Calculated properties

Mg3MnTe4 (space group P-4m2) by r²SCAN+rVV10 -> bulk modulus B 40 GPa
MgTeO4 (space group P21/c) by r²SCAN+rVV10 -> bulk modulus B 151 GPa
lithium metathiogermanate (Li2GeS3) (space group Cmc21) by r2SCAN -> bulk modulus B 37 GPa
CuGe4Zr2 (space group Cmcm) by r2SCAN -> bulk modulus B 122 GPa